Simulation summary

Compound & Symmetry & Case & Method & Result & lab value \\
\hline
ZrTiO4 & P21 & - & PBE & crystal density 5.120 g/cc; mean nearest-neighbour distance 1.994 Å; length of lattice vector a 5.030 Å; unit-cell edge length b 5.091 Å; unit cell dimension c 5.215 Å; β (conventional cell) 99.40 deg & ZrTiO4 (orthorhombic, Pbcn): density = 5.15 g/cm³ (theoretical density from unit cell) \\
LiZnPTeSe3 & P1 & - & r2SCAN & average electron effective mass 0.83 m_0 & - \\
magnesium zinc oxide MgZn$_2$O$_3$ & P2$_1$, No. 4 & neutral oxygen vacancy (site 3 of 3), 24-atom supercell, referenced to the pure elements & LDA & ΔE$_f$ 4.72 eV & - \\
breithauptite (nickel antimonide) & - & (11-20) surface plane, 3.9 Å slab & r2SCAN & mean nearest-neighbour distance 2.479 Å; film thickness t from the outermost nuclear positions 2.539 Å; minimum distance between any two atoms 2.479 Å & - \\
trigonal Te & P3121 & (0001) surface, 7.9 Å film & PBE & workfunction 4.91 eV & Te (A8, P3121): work function = 4.73 eV (thermionic) \\
magnesium cadmium zinc oxide Mg$_2$CdZnO$_4$ & P3m1, No. 156 & - & HSE06+D4 & calculated largest E$_g$ near the Fermi energy 2.469 eV; calculated E$_{LUMO}$ − E$_{HOMO}$ 2.469 eV & - \\
MoPI & P6$_3$mc, No. 186 & atomically thin sheet, 2-layer & LDA (VWN) & DOS within ~0.2 eV of E$_F$ 0.483 states/eV per atom & - \\
ScAgSn & P31m & neutral Sc-on-Sn antisite (next to 6 Ag and 3 Sc), 27-atom cell & r2SCAN+D3(BJ)-ATM & DOS within ~0.4 eV of E$_F$ 0.502 states/eV per atom & - \\